DFT results

DFT-r2SCAN run on β-dialuminium titanium pentaoxide (Cmcm, #63), evaluated at temperature T = 300 K finished: lattice thermal conductivity (kL) = 13 W/m·K, lattice thermal conductivity without isotope scattering = 13 W/m·K, phonon thermal conductivity for a grain size of 100 nm = 6.7 W/m·K, phononic thermal diffusivity = 4.5 mm²/s, constant-volume volumetric heat capacity ρc_v = 2.76 MJ/(m³ K), anharmonic phonon linewidth as a percentage of phonon frequency (weighted by heat capacity) = 2.4 [observed: thermal conductivity 2 W/(m K) (orthorhombic, ceramic, 293 K)]
DFT-r2SCAN run on BaMg2Hf2O7 (I4/mmm), at 300 K finished: lattice thermal conductivity (κl) along [100] = 5.1 W/m·K, lattice contribution to the b-axis thermal conductivity = 5.1 W/m·K, lattice thermal conductivity along the c axis = 1.8 W/m·K